| crystal | symmetry | system | theory | result |
|---|---|---|---|---|
| Cs2ZnSeSO6 | R-3m | +0.5% biaxial strain in the (0001) plane | MACE-MPA-0 (machine-learned potential) | strain energy per atom 0.326 meV/atom; direction-averaged in-plane stress σ_ip (positive for tension) 0.570 GPa |
| Al2PAs | P3m1 | +1.5% biaxial strain parallel to (0001), zero out-of-plane strain | GFN1-xTB (tight binding) | strain energy per atom 4.819 meV/atom; direction-averaged in-plane stress σ_ip (positive for tension) 2.301 GPa |
| Nb6AsP5 | Imm2 | uniaxial [010] strain of +1.6% | MACE-MPA-0 (machine-learned potential) | strain energy per atom 3.319 meV/atom; uniaxial tensile stress (negative in compression) 4.146 GPa |
| TiSi3O8 | P3m1 | +3% (10-10) biaxial strain | rigid-ion Morse (force field) | strain energy per atom 19.15 meV/atom; direction-averaged in-plane stress σ_ip (positive for tension) 5.495 GPa |
| CuZn3O4 | C2/m | -1.5% biaxial strain in the (001) plane | PET-OMat-S (machine-learned potential) | strain energy per atom 4.290 meV/atom; direction-averaged in-plane stress σ_ip (positive for tension) -4.540 GPa |
| BiGe2SbS5 | - | sheet, +0.75% biaxial strain in its plane | PBE | strain energy per atom 0.876 meV/atom; mean in-plane stress (σ_xx + σ_yy)/2 (negative in compression) 1.244 N/m |
| Si2CGe | R3m | +1.5% (0001) biaxial strain | PET-OMat-S (machine-learned potential) | strain energy per atom 4.539 meV/atom; direction-averaged in-plane stress σ_ip (positive for tension) 2.983 GPa |
| MgZnO2 | P3m1 | +3% biaxial strain parallel to (0001), zero out-of-plane strain | PBE | strain energy per atom 16.60 meV/atom; direction-averaged in-plane stress σ_ip (positive for tension) 7.643 GPa |
| YScIn2N4 | R-3m | ε = -4.5% along [11-20], all other strain components zero | r2SCAN | strain energy per atom 31.94 meV/atom; uniaxial tensile stress (negative in compression) -18.71 GPa |
| EuTiO3 | Pm-3m | -1.2% biaxial strain in the (110) plane | SevenNet-0 (machine-learned potential) | strain energy per atom 3.698 meV/atom; direction-averaged in-plane stress σ_ip (positive for tension) -4.119 GPa |
| HfPtSSe3 | - | sheet, +1% biaxial strain in its plane | MACE-MPA-0+D3(BJ) (machine-learned potential) | strain energy per atom 1.992 meV/atom; mean in-plane stress (σ_xx + σ_yy)/2 (negative in compression) 0.840 N/m |
| GeSi5 | Imm2 | ε = +3% along [001], all other strain components zero | CHGNet 0.3.0 (machine-learned potential) | strain energy per atom 4.719 meV/atom; uniaxial tensile stress (negative in compression) 2.163 GPa |